First-principles data

Calculations on F on O's site next to Y on Hf's site in HfO2 in Pca21 (charge -1, spin 1/2, on the O site with 3 Hf at a mean 2.10 Å, about C1 symmetry, nucleus: Hf with 7 O at 2.06 to 2.25 Å, 3.15 Å from the atom with the most spin) with r²SCAN on HSE06 geometries (remark: hardly checked against measurements for such a metal; this charge is never the stable one; the electron may be partly the host's own; the orbital term is left out, and may be large; the isotropic part lacks core polarization) yield a ¹⁷⁷Hf isotropic hyperfine parameter a_iso of -7.01 MHz and a ¹⁷⁷Hf anisotropic hyperfine parameter b (A∥ = a + 2b) of 7.40 MHz. With DD-PBE0 on HSE06 geometries, we obtain for F on O's site next to Y on Zr's site in HfZrO4 in Pc (polar orthorhombic phase, Hf and Zr in alternate (001) planes, charge -1, spin 1/2, on the O site with 1 Hf and 2 Zr at a mean 2.11 Å, about C1 symmetry, nucleus: Hf with 7 O at 2.05 to 2.25 Å, 3.24 Å from the atom with the most spin) (remark: hardly checked against measurements for such a metal; this charge is never the stable one; the isotropic part lacks core polarization) a ¹⁷⁷Hf isotropic hyperfine parameter a_iso of -7.52 MHz and a ¹⁷⁷Hf anisotropic hyperfine parameter b (A∥ = a + 2b) of 2.55 MHz. Calculations on Hf on La's site next to Zr on La's site in hexagonal La2O3 in P-3m1 (charge +1, spin 1/2, about Cs symmetry, nucleus: Hf with 6 O at 2.12 to 2.14 Å, part of the defect, 4.0 Å from the atom with the most spin) with r²SCAN on HSE06 geometries (remark: this charge is never the stable one; the isotropic part lacks core polarization) yield a ¹⁷⁷Hf isotropic hyperfine parameter a_iso of 17.4 MHz and a ¹⁷⁷Hf anisotropic hyperfine parameter b (A∥ = a + 2b) of 0.57 MHz. Calculations on a F-for-O substitution adjacent to a Ti-for-Hf substitution in HfSiO4 (hafnium silicate) in I4_1/amd (charge 0, spin 1/2, about Cs symmetry, nucleus: Hf with 8 O at 2.11 to 2.27 Å, 3.57 Å from the atom with the most spin) with HSE06 (remark: hardly checked against measurements for such a metal; the isotropic part lacks core polarization) yield a ¹⁷⁷Hf isotropic hyperfine parameter a_iso of 8.93 MHz and a ¹⁷⁷Hf anisotropic hyperfine parameter b (A∥ = a + 2b) of 0.44 MHz.